Sr2CoPO6 [Fm-3m, no. 225]
functional: vdW-DF2
mean density of states in a window of roughly ±0.2 eV centred on EF: 0.476 states/eV per atom
spin polarization near EF: -99.87 %
maximum local spin moment: 2.789 μB

FeIr4 [C2/m, no. 12]
functional: LDA
mean density of states in a window of roughly ±0.4 eV centred on EF: 0.996 states/eV per atom
maximum local spin moment: 2.168 μB